We ran DFT-LDA on the (11-20) surface of Rh3Cu in R-3m (8.0 Å film) and found that its work function is 4.81 eV.
We ran HSE06 hybrid DFT on a neutral Al-on-In antisite (site 1 of 2) in In2GaAlAs4 in R3m (32-atom cell) and found that its calculated maximum gap around the Fermi energy is 0.877 eV and its calculated E<sub>LUMO</sub> − E<sub>HOMO</sub> is 0.877 eV.
When HAlTeO5 in C2/c is calculated with DFT (PBEsol), the heat of formation is -1.56 eV/atom.
We ran r2SCAN meta-GGA on Ta substituting for Cu in CuBS2 in I-42d (1 in 8) and found that its ΔE<sub>sub</sub> is 3.61 eV.
When Sr<sub>4</sub>As<sub>3</sub>PF<sub>4</sub> in Cm, no. 8 is calculated with r²SCAN+D3(BJ), the atomic volume is 20.0 Å^3/atom.
When Sr2PtCu3As4 in P-4m2 is calculated with r2SCAN meta-GGA, the heat of formation is -0.64 eV/atom.
We ran DFT-LDA on neutral Vac<sub>Zn</sub> (site 1 of 2) in MgHgZn<sub>2</sub>Te<sub>4</sub> in P3m1, no. 156 (32-atom cell, chemical potentials of the pure elements) (remark: doubtful) and found that its E<sub>f</sub> is 1.93 eV.
We ran MACE-MPA-0 (machine-learned potential) on FeCo3Ga2 in P-3m1 and found that its Hill shear modulus is 88.19 GPa, its isotropic Young's modulus in the Voigt–Reuss–Hill (VRH) scheme is 229.8 GPa, its elastic tensor component C<sub>11</sub> is 346.8 GPa, its elastic tensor component C<sub>12</sub> is 137.9 GPa, its elastic tensor component C<sub>13</sub> is 106.8 GPa and its elastic tensor component C<sub>33</sub> is 354.9 GPa.
We ran r2SCAN meta-GGA on Sc<sub>3</sub>AsTe<sub>3</sub> in P2<sub>1</sub>/m, no. 11 and found that its shortest interatomic contact is 2.764 Å.
When In<sub>6</sub>GaAs<sub>7</sub> in Cm, no. 8 is calculated with r2SCAN meta-GGA, the lattice parameter along the a axis is 7.412 Å, the b-axis lattice constant is 4.279 Å and the cell parameter along the c axis is 24.56 Å.
We ran r2SCAN meta-GGA on a (1 0 1)-oriented Pd<sub>5</sub>Ni surface in P4/mmm, no. 123 (5.3 Å thick film) and found that its nearest-neighbor distance averaged over all atoms is 2.581 Å, its slab thickness d between the centres of the outermost atoms is 4.566 Å and its shortest interatomic contact is 2.373 Å.
We ran HSE06+D3 on a nanosheet of Hf<sub>4</sub>ZrSe<sub>10</sub> in C2/m, no. 12 (2 monolayers) and found that its calculated band gap is 1.19 eV.
When the (110) surface of Sr2In3Bi2 in C2/m (9.5 Å film) is calculated with DFT (PBEsol), the work function is 3.26 eV.
We ran DFT-LDA on In<sub>5</sub>Ga<sub>2</sub>AlN<sub>8</sub> in P3m1, no. 156 and found that its calculated maximum gap around the Fermi energy is 0.299 eV and its calculated E<sub>LUMO</sub> − E<sub>HOMO</sub> is 0.299 eV.
When a film with its surfaces parallel to the (100) planes of Fe<sub>4</sub>Pt<sub>2</sub>Pd<sub>2</sub>Ni (~11 Å thick, indexed on the ordered crystal's axes, outermost Pd replaced by Ag) is calculated with DFT (PBEsol), the work function is 4.37 eV.
We ran r2SCAN meta-GGA on the (100) surface of Co2Cu5 in Immm (4.9 Å film) and found that its maximum spin magnetic moment on a single atom is 2.022 Bohr magnetons.
We ran PET-OMat-S (machine-learned potential) on Hf<sub>6</sub>GeAs<sub>2</sub> in P-62m, no. 189 and found that its atomic volume is 19.4 Å^3/atom.
We ran HSE06 hybrid DFT on the (11-20) surface of BeCd3S2Te2 in R3m (8.4 Å film) and found that its calculated minimum direct energy gap is 2.403 eV.
We ran WC on a (1 1 0)-oriented CsBr<sub>2</sub> surface in I4/mmm, no. 139 (6.9 Å thick film) and found that its E<sub>vac</sub> − E<sub>VBM</sub> is 5.41 eV.
When Pb<sub>Sn</sub> in TiNbZnSn in Pmmm, no. 47 (substitution level 1/8) is calculated with r2SCAN meta-GGA, the lattice parameter along the a axis is 3.967 Å, the b-axis lattice constant is 4.067 Å, the cell parameter along the c axis is 4.311 Å, the mean dopant–neighbour distance over the 12 closest atoms is 2.933 Å and the relative change in volume per atom is 0.453 %.
We ran HISS on Pt<sub>4</sub>Pd<sub>3</sub>Al in C2/m, no. 12 and found that its density of states within about 0.4 eV of the Fermi energy is 0.653 states/eV per atom.
We ran DFT (PBEsol) on neutral Vac<sub>Mo</sub> in Mo<sub>3</sub>N<sub>2</sub> in C2/c, no. 15 (30 atoms/cell) and found that its density of states within about 0.4 eV of the Fermi energy is 0.574 states/eV per atom.
When Ga<sub>Fe</sub> (site 1 of 2) in Fe<sub>3</sub>O<sub>4</sub> in Amm2, no. 38 (substitution level 1/18) is calculated with DFT (PBEsol) (remark: doubtful: the cell isn't fully relaxed), the density of states within about 0.4 eV of the Fermi energy is 0.517 states/eV per atom, the near-E<sub>F</sub> spin polarization is -8.82 %, the net spin magnetization integrated over the cell is 5.092 Bohr magnetons and the maximum spin magnetic moment on a single atom is 3.524 Bohr magnetons.
We ran r²SCAN+D3(BJ) on Cl<sub>S</sub> (site 2 of 3) in V<sub>2</sub>Pt<sub>2</sub>S<sub>3</sub>Se<sub>5</sub> in Cm, no. 8 (substitution level 1/6) and found that its net spin magnetization integrated over the cell is 4.977 Bohr magnetons and its maximum spin magnetic moment on a single atom is 1.878 Bohr magnetons.